Task: estimate the HSE06 result for SrCdSiSe<sub>4</sub> (Ama2, #40).
Answer: E<sub>form</sub> -1.1 eV/atom

Task: estimate the r2SCAN result for BaHf<sub>4</sub>N<sub>6</sub> (barium hafnium nitride) (P2<sub>1</sub>/m, #11).
Answer: density ρ 9.32 g/cm^3, energy relative to the most stable decomposition products -52 meV per atom and atomisation energy per atom 6.93 eV/atom

Task: estimate the r2SCAN+rVV10 result for CuMnO<sub>2</sub> (copper manganese oxide) (C2/m, #12).
Answer: total magnetic moment per atom 0.0 μB per atom

Q: What does r2SCAN+rVV10 give for a neutral vacancy on the sulfur sublattice (V<sub>S</sub>) in Nd<sub>6</sub>Ge<sub>3</sub>S<sub>14</sub> (P3, #143) (S-rich)?
A: The defect formation enthalpy ΔH<sub>f</sub> is 2.0 eV.

Q: What does optB86b-vdW give for Y<sub>3</sub>C<sub>2</sub> (yttrium carbide) (P-3m1, #164)?
A: The sliding barrier ΔE<sub>slide</sub> is 4.54 meV/Å^2 and the energy barrier for interlayer sliding at the more resistant gap if two exist is 4.54 meV/Å^2.

Q: What does PBEsol give for C15 HfNi<sub>2</sub>(2 1 1) surface (Fd-3m, #227) (no spin)?
A: The surface energy γ is 2.4 J/m².

Q: What does G0W0 from r2SCAN (with r2SCAN's spin-orbit coupling added) give for Ge<sub>2</sub>TeSe (R-3m, #166)?
A: The minimum vertical band gap from one-shot GW with spin-orbit coupling is 0.38 eV and the theoretical difference between the direct and fundamental band gaps (G0W0+SOC) is 0.02 eV.

Task: estimate the r2SCAN result for PrCu4Ga8 (I4/mmm) (remark: 4f moments left out).
Answer: total magnetic moment per atom 0.0 μB per atom

Task: estimate the r2SCAN result for Ba<sub>3</sub>PtGa<sub>2</sub> intermetallic (Pnma, #62).
Answer: E<sub>form</sub> -0.6 eV/atom

Q: What does r2SCAN give for ruarsite (RuAsS) (P2<sub>1</sub>/c, #14)?
A: The total magnetic moment per atom is 0.0 μB per atom.

Task: estimate the optB86b-vdW result for tin(II) telluride (Pnma, #62).
Answer: total magnetic moment per atom 0.0 μB per atom

Task: estimate the r2SCAN+U+rVV10 result for Cu<sub>7</sub>TiV<sub>8</sub>O<sub>32</sub> (copper titanium vanadium oxide) (P1, #1).
Answer: E<sub>form</sub> -1.7 eV/atom

Q: What does r2SCAN+rVV10 give for the (22-1) surface of Cu2ZnSiSe2S2 (C2) (remark: from the mean of two faces 0.9 eV apart)?
A: The ionisation energy I at the semilocal level is 6.07 eV and the electron affinity (semilocal DFT) is 4.45 eV.

Q: What does r2SCAN+U give for the (10-1) surface of BaV3O8 (P21/m)?
A: The surface energy γ is 0.5 J/m².

Q: What does BEEF-vdW, on RPBE's structures give for a (0 1 0) slab of MgTi<sub>4</sub>N<sub>5</sub> (magnesium titanium nitride) (Immm, #71)?
A: The CO adsorption energy (BEEF-vdW) is -0.47 eV.

Q: What does r2SCAN+rVV10 give for Au(SeO<sub>3</sub>)Cl (P-1, #2)?
A: The single-particle level of the hole polaron measured from the VBM is 0.57 eV and the self-trapping energy E<sub>ST</sub> of a hole is 0.12 eV.

Task: estimate the r2SCAN result for Ca<sub>6</sub>Ir<sub>2</sub>In intermetallic (Immm, #71).
Answer: E<sub>form</sub> -0.4 eV/atom

Task: estimate the r2SCAN result for BiAsS<sub>3</sub> (Pna2<sub>1</sub>, #33).
Answer: volume per atom 26 Å^3/atom

Q: What does r2SCAN give for SrGaP (strontium gallium phosphide) (Pnma, #62)?
A: The rigidity modulus is 16 GPa and the Young's modulus of elasticity is 42 GPa.

Task: estimate the HSE06 result for LiCuAl2O4 (I-4).
Answer: theoretical energy gap 2.7 eV

Q: What does r2SCAN+U give for Ba<sub>8</sub>Mn<sub>8</sub>O<sub>21</sub> (barium manganese oxide) (Pm, #6)?
A: The volume per atom is 14 Å^3/atom.

Task: estimate the r2SCAN result for a (1 0 0) slab of Mn<sub>4</sub>N<sub>3</sub> (manganese nitride) (I4/mmm, #139).
Answer: energy of hydrogen adsorption with the regularized-restored SCAN (r²SCAN) functional -0.22 eV, energy of nitrogen adsorption with the regularized-restored SCAN (r²SCAN) functional -1.17 eV and r²SCAN adsorption energy difference ΔE_H* − ΔE_N* 0.96 eV

Q: What does PBEsol give for Rh<sub>2</sub>Pd<sub>13</sub> intermetallic (P-3m1, #164)?
A: The density ρ is 12.22 g/cm^3, the energy relative to the most stable decomposition products is 8 meV per atom and the density of states at the Fermi level is 2.09 per eV per atom.

Task: estimate the r2SCAN+rVV10 result for the (100) surface of SrGeN2 (P21/c).
Answer: ionization potential (IP) 2.9 eV